Simulation summary

compound	case	method	remark	result
a-InGaZnO<sub>4</sub> model prepared by cooling at 270 K/ps	O atom (bonded to 1 In, 1 Ga and 1 Zn; 2.80 Å from the defect) at an O vacancy (charge 0; the missing O was bonded to 2 In and 1 Ga; nearest metals In at 1.0 Å, In at 2.2 Å, Ga at 2.9 Å, Ga at 3.4 Å and Zn at 3.7 Å)	r2SCAN	not checked against measurements; a learned potential made the glass; the structure isn't a minimum in HSE06; with the core hole its sign may differ	initial-state ΔBE(O 1s) vs. the O mean in the defect-free film -0.07 eV; O 1s binding energy shift in the initial-state approximation, relative to the same atom without the defect -0.26 eV
methylated amorphous SiO2 (a model of SiOCH), with 2.8 Si-CH3 and 1.4 OH per nm²	H2 adsorbed on a full inhibitor layer of (diethylamino)trimethylsilane (bound by SiMe3(NEt2) + H* → SiC3H9* + C4H11N; 0.7 per nm²), 1.45 nm² cell	transition-state theory on optB88-vdW//r2SCAN+rVV10	r2SCAN+rVV10 missed its lab check on layers' densities and losses; one patch of a glass that a learned potential made; the slab may have a lower form	activation energy for molecular desorption from the Arrhenius equation at 250 °C 0.02 eV; log10 of the rate coefficient for molecular desorption in s⁻¹ at 150 °C 12.5; log10 of the rate coefficient for molecular desorption in s⁻¹ at 250 °C 12.5; log10 of the rate coefficient for molecular desorption in s⁻¹ at 350 °C 12.6; log10 of the rate coefficient for molecular desorption in s⁻¹ at 450 °C 12.5
Ru(acac)2(CO)2 adsorbed on Ru(0001) precovered with 5.0 H per nm²	1.59 nm² cell, acac: acetylacetonate	optB88-vdW//rev-vdW-DF2	the same calculation in rev-vdW-DF2 missed its lab check on clean surfaces; the search may have missed a lower arrangement of the layer	adsorbate binding energy (negative = attractive) -2.65 eV; shift in adsorption energy vs. the clean surface (positive if weaker) 0.12 eV
monoclinic HfO<sub>2</sub>(-111) hydroxylated to 2.3 bridged and 2.3 terminal OH groups/nm²	surface O atom (bonded to 2 Hf, and to Si of the adsorbate; 0.6 Å below the adsorbate-free surface's top heavy atom) beside the adsorbed product of the step O-H* + SiMe3(NMe2) → O-SiMe3* + HNMe2, surface coverage 0.76 nm⁻²	r2SCAN+rVV10	the product may have lower forms	length of the shortest oxygen–hafnium bond 2.13 angstrom; longest O-Hf bond distance 2.17 angstrom; oxygen–silicon bond distance to the adsorbate 1.66 angstrom